First-principles data

formula  space group  case  theory  remark  HOMO–LUMO gap at the maximum r2SCAN stress (zero if the dopant introduces carriers) [eV]
Si  Fd-3m  ordered alloy with selenium at a site fraction x = 1/16 on the silicon sublattice, neutral Si15Se cell of symmetry F-43m, in shear on (111) along [11-2], other stresses relaxed  HSE06 on r²SCAN geometries  on a coarse k-mesh that may miss the band edges  0.00